With PBEsol+DMFT, we obtain for SrRhFeB2 (space group I-4m2) a largest lasting moment of a d shell in the paramagnet of 0.466 μB, a largest instantaneous moment of a d shell of 1.748 μB and a mass enhancement of the quasiparticles of 1.395.
With SevenNet-0+D3(BJ) (machine-learned potential), we obtain for cubic double perovskite BiCl6Cs2In a volume of 36.2 Å³ per atom.
With PBEsol, we obtain for Ru4ScV3 (space group P4/mmm) an elastic constant C33 of 384.8 GPa, an elastic constant C44 of 92.91 GPa, a Poisson's ratio (Hill average) of 0.320, a longitudinal speed of sound in a polycrystal of 6.402 km/s, a transverse speed of sound in a polycrystal of 3.295 km/s and an elastic Debye temperature of 459.1 K.
With r2SCAN, we obtain for V3Mo (space group Fm-3m) a density of states within about 0.2 eV of the Fermi level of 1.400 states/eV per atom, a mean Fermi velocity of 4.268 10⁵ m/s, a Drude plasma energy (mean over directions) of 7.846 eV and a resistivity times mean free path, ρλ (mean over directions) of 4.213 10⁻¹⁶ Ω m².
With PBEsol, we obtain for ordered Cs0.5Rb0.5Br (space group P-6m2) a static dielectric constant of 5.4.
Calculations on Al3As2Ga2P3 (space group Imm2) (P = 3 GPa) with HSE06 yield a calculated smallest direct gap of 2.188 eV.
With r2SCAN, we obtain for NbO10P2Ta (space group Amm2) a volume of 13.5 Å³ per atom.
With r2SCAN, we obtain for H4Lu2Te (space group R-3m) a lowest optical phonon at the zone centre (negative if imaginary) of 77.89 cm⁻¹.
Calculations on SnV2 (space group I4/mmm) with PET-OMAD-S (machine-learned potential) yield a shear modulus (Hill average) of 68.15 GPa, a Young's modulus (Hill average) of 177.7 GPa, an elastic constant C11 of 218.6 GPa, an elastic constant C12 of 138.1 GPa, an elastic constant C13 of 97.41 GPa and an elastic constant C33 of 252.3 GPa.
Calculations on BaCd2O3 (space group Immm) with AM05 yield a calculated band gap of 0.52 eV.
Calculations on N (nitrogen) (space group P63/mmc) with rVV10 yield a lowest optical phonon at the zone centre (negative if imaginary) of -57.82 cm⁻¹.
Calculations on GaInLi2Se4 (space group I-4) (P = 6 GPa) with PBEsol+D3(BJ) yield a calculated band gap of 2.22 eV.
Calculations on Al9NbTa2 (space group Fmmm) with LDA (remark: doubtful: it includes the strain energy of another functional's geometry) yield a formation energy of -0.36 eV per atom.
With HISS, we obtain for Zr3Pt4Sb4 (space group I-42m) a volume of 22.7 Å³ per atom.
Calculations on LuWO4 (space group P2/c) (+0.8% biaxial strain in the (010) plane) with HSE06 yield a volume of 11.9 Å³ per atom.
Calculations on ThO2 (thoria) (space group Fm-3m) (-2.25% axial strain in the [111] direction) with PBEsol yield an energy relative to the unstrained cell of 5.102 meV/atom and a uniaxial stress, positive in tension of -4.957 GPa.